{"formula": "(110) surface of molybdenum with a 2×1 superstructure of oxygen in threefold hollows at half-monolayer coverage", "case": "W atom (bonded to 5 Cl, and to O of the surface) of intact adsorbed WCl5, at a coverage of 0.89/nm²", "xc": "r2SCAN ΔSCF on r2SCAN+rVV10 geometries", "remark": "not checked against measurements; partly dissociated, with a bond stretched by over 18%; at best metastable, as a reacted form is lower; about the mean of a spin-split line; less sure for a transition metal in a compound", "tungsten 4f7/2 chemical shift (initial-state part, relative to tungsten bonded to 6 F in WF6 vapour, after adding the work function of the surface without adsorbates) [eV]": -3.93}